Computed values

fluorinated (001)-oriented m-HfO2 slab with 7.6 bridge-bonded F atoms per nm², surface Hf atom (bonded to 4 O and 2 F, and to Cl of the adsorbate; 1.1 Å below the adsorbate-free surface's top heavy atom) beside reacted SiCl4 (split into Cl3Si (on Hf and O) and Cl (on Hf)), coverage 0.95 per nm²; PBEsol ΔSCF on r²SCAN+rVV10 geometries (remark: its lab check passed, but had no case like this; one of several forms of this termination; the surface is metastable, as it has a lower form; other products may be lower; less sure for a transition metal in a compound); core-level Hf 4f7/2 binding-energy shift (relative to the substrate's own line): 0.10 eV